DFT results

Sn₃As₂Se₆ (P3̄), Sn-site Sb (Sb_Sn) (6-fold site), 1 in every 9 substituted
functional: MACE-MPA-0 (machine-learned potential)
substitutional energy: 0.52 eV

Ca₂Nb₄Ir₃Pt (Amm2)
functional: r2SCAN
ΔEf: -0.54 eV atom⁻¹